Simulation summary

Calculations on tetragonal Zr2AsN (P4/mmm) with GGA-PBEsol yield a D(E) averaged from about 0.2 eV below to about 0.2 eV above EF of 0.425 states/eV per atom, a mean carrier speed at the Fermi energy of 7.478 10⁵ m/s, a VRH shear modulus G of 90.08 GPa, a modulus of elasticity (Hill average) of 228.9 GPa, an elastic stiffness coefficient c11 of 280.9 GPa and an elastic stiffness coefficient c12 of 157.9 GPa.
With r2SCAN+rVV10, we obtain for a (11-20)-oriented surface of hexagonal CaZnSi (calcium zinc silicide) (P63/mmc) (4.2 Å film) an E_surf of 1.26 J/m².
Calculations on a neutral vacancy on the Li sublattice (V_Li) in layered MoLiO2 (R-3m) (28-atom cell, from the pure elements) with r²SCAN (remark: doubtful: a reported test of magnetic order or of stability may not show what is said of it) yield a formation energy of 1.72 eV.
With GGA-PBEsol, we obtain for tetragonal YFe4Si2 (yttrium iron silicide) (P42/mnm) a D(E) averaged from about 0.4 eV below to about 0.4 eV above EF of 0.879 states/eV per atom, a degree of spin polarisation around EF of -13.58 % and a largest local spin magnetic moment μ_spin of 0.945 μ_B.
With MACE-MPA-0 (machine-learned potential), we obtain for orthorhombic V3BC (Cmcm) a VRH shear modulus G of 108.9 GPa, a modulus of elasticity (Hill average) of 285.5 GPa, a highest Γ-point phonon frequency of the simulation cell of 541.6 1/cm, a mixing enthalpy with respect to Cmcm V3C2 and Cmcm V3B2 of -125.5 meV/atom, a Poisson's ratio (Hill) of 0.311 and an aggregate compressional wave velocity VP of 8.273 km s⁻¹.
With r²SCAN, we obtain for Ba2PtAs2 (C2/m) a D(E) averaged from about 0.2 eV below to about 0.2 eV above EF of 0.411 states/eV per atom.
Calculations on a sheet of monoclinic ordered HfS0.5Te1.5 (C2/m) (1 layer) with r2SCAN+D3(BJ) yield an IP of 4.82 eV.
With r²SCAN, we obtain for monoclinic Ag2Sb2Se5S (Cm) a calculated band gap Eg of 0.00 eV.